Calculated properties

DFT-r2SCAN predicts that HfIrGe (hafnium iridium germanide) (space group No. 62) has a density of 14.94 g/cm³, an energy above competing phases of -85 meV/atom, a cohesive energy of 6.68 eV/atom and a states at Fermi level of 0.58 per eV per atom.
DFT-r2SCAN gives NaLuS2 (space group R-3m) a density of 5.04 g/cm³, an energy above competing phases of -175 meV/atom and a cohesive energy of 4.93 eV/atom.
r²SCAN+rVV10 predicts that Y2CI2 (space group No. 166) has a density of 5.47 g/cm³, an energy above competing phases of -7 meV/atom and a cohesive energy of 5.07 eV/atom.
r²SCAN+rVV10 predicts that CdAu2I4 (cadmium gold iodide) (space group No. 88) has a density of 6.53 g/cm³, an energy above competing phases of 38 meV/atom and a cohesive energy of 2.40 eV/atom.
vdW-DF3-opt2 predicts that Bi(IO3)2Cl (space group No. 5) has a density of 5.59 g/cm³.
DFT-r2SCAN predicts that YOCl (space group R-3m) has a density of 3.90 g/cm³, an energy above competing phases of -101 meV/atom and a cohesive energy of 6.19 eV/atom.
r²SCAN+rVV10 gives intermetallic Ac2TlIn (space group No. 221) a density of 9.38 g/cm³, an energy above competing phases of 34 meV/atom, a cohesive energy of 3.69 eV/atom and a states at Fermi level of 0.69 per eV per atom.
DFT-r2SCAN predicts that Mg8B5N10I (space group No. 74) has a density of 2.42 g/cm³, an energy above competing phases of 13 meV/atom and a cohesive energy of 5.03 eV/atom.
DFT-r2SCAN predicts that FeO2 (iron oxide) (space group No. 136) has a density of 4.94 g/cm³, an energy above competing phases of -11 meV/atom and a cohesive energy of 4.87 eV/atom.
DFT-r2SCAN gives intermetallic Rb2Pt3Tl5 (space group No. 191) a density of 7.52 g/cm³, a cohesive energy of 3.10 eV/atom and a states at Fermi level of 0.311 per eV per atom.
DFT-r2SCAN predicts that Li3ScBr6 (lithium scandium bromide) (space group No. 5) has a density of 3.61 g/cm³, an energy above competing phases of 21 meV/atom and a cohesive energy of 3.49 eV/atom.
DFT-r2SCAN gives intermetallic CaMg2Pt (space group No. 63) a density of 5.20 g/cm³, an energy above competing phases of -9 meV/atom, a cohesive energy of 3.47 eV/atom and a states at Fermi level of 0.55 per eV per atom.
DFT-r2SCAN predicts that CaZrTeO6 (space group P312) has a density of 4.78 g/cm³, an energy above competing phases of 43 meV/atom and a cohesive energy of 5.52 eV/atom.
Experiment gives TiSe2 (P-3m1) a density of 5.26 g/cm³ (hexagonal) and a cohesive energy of 4.49 eV per atom (heats of formation). DFT-PBE gives TiSe2 (titanium selenide) (space group No. 164) a density of 4.68 g/cm³, an energy above competing phases of -37 meV/atom, a cohesive energy of 4.63 eV/atom and a states at Fermi level of 0.30 per eV per atom.
r²SCAN+U predicts that CoAlO3 (cobalt aluminum oxide) (space group No. 148) has a density of 5.21 g/cm³ and an energy above competing phases of 47 meV/atom.
r²SCAN+rVV10 gives KAg2TaS4 (potassium silver tantalum sulfide) (space group No. 121) a density of 4.82 g/cm³, an energy above competing phases of 28 meV/atom and a cohesive energy of 4.33 eV/atom.
As measured, Sr(NH2)2 (I41/amd) has a density of 2.45 g/cm³ (anatase type, pycnometry). DFT-r2SCAN predicts that Sr(NH2)2 (space group No. 141) has a density of 2.41 g/cm³, an energy above competing phases of -99 meV/atom and a cohesive energy of 3.60 eV/atom.
BEEF-vdW predicts that Sc2HCl (space group P3m1) has a density of 3.12 g/cm³ and a states at Fermi level of 0.34 per eV per atom.
DFT-r2SCAN predicts that TbNiGa2 (space group Cmcm) has a density of 8.64 g/cm³, an energy above competing phases of 14 meV/atom and a states at Fermi level of 0.37 per eV per atom.
DFT-r2SCAN predicts that Pr6Pd13Zn4 (space group Im-3m) has a density of 9.19 g/cm³, an energy above competing phases of -45 meV/atom and a states at Fermi level of 0.35 per eV per atom.
As measured, LaB3O6 (monoclinic, C2/c) has a density of 4.18 g/cm³ (single crystal). DFT-r2SCAN gives γ-LaB3O6 a density of 4.96 g/cm³, an energy above competing phases of 1 meV/atom and a cohesive energy of 6.94 eV/atom.
DFT-r2SCAN gives Ca2IrGaC6 (calcium iridium gallium carbide) (space group No. 187) a density of 5.01 g/cm³, a cohesive energy of 6.28 eV/atom and a states at Fermi level of 0.29 per eV per atom.
DFT-r2SCAN gives Nb5CuSn3 (space group P63/mcm) a density of 8.90 g/cm³, an energy above competing phases of 3 meV/atom, a cohesive energy of 5.27 eV/atom and a states at Fermi level of 0.50 per eV per atom.
DFT-r2SCAN gives Na3BS3 (space group No. 15) a density of 2.04 g/cm³, an energy above competing phases of -64 meV/atom and a cohesive energy of 3.74 eV/atom.
DFT-PBEsol predicts that Tb2W2Ge2C (space group No. 12) has a density of 11.25 g/cm³ and a states at Fermi level of 0.29 per eV per atom.
DFT-r2SCAN predicts that intermetallic Ra2Pd2CuTl (space group No. 8) has a density of 9.04 g/cm³, a cohesive energy of 3.17 eV/atom and a states at Fermi level of 0.61 per eV per atom.
DFT-r2SCAN gives intermetallic GdPd2Ga3 (space group No. 191) a density of 9.19 g/cm³, an energy above competing phases of 11 meV/atom, a cohesive energy of 4.22 eV/atom and a states at Fermi level of 0.35 per eV per atom.
DFT-r2SCAN predicts that AcAl11SiO17N2 (space group No. 36) has a density of 4.75 g/cm³, an energy above competing phases of 21 meV/atom and a cohesive energy of 6.41 eV/atom.
DFT-r2SCAN gives Hf5Ge3Si (space group No. 193) a density of 11.58 g/cm³, a cohesive energy of 6.09 eV/atom and a states at Fermi level of 0.375 per eV per atom.
DFT-PBE gives intermetallic LiLa2Ir3 (space group No. 166) a density of 12.57 g/cm³, an energy above competing phases of 29 meV/atom, a cohesive energy of 5.90 eV/atom and a states at Fermi level of 0.61 per eV per atom.
r²SCAN+rVV10 predicts that PbThI6 (lead thorium iodide) (space group No. 163) has a density of 5.48 g/cm³, an energy above competing phases of 5 meV/atom and a cohesive energy of 3.42 eV/atom.
r²SCAN+rVV10 gives Ba2Bi2O5 (space group P21/c) a density of 7.79 g/cm³, an energy above competing phases of -37 meV/atom and a cohesive energy of 4.80 eV/atom.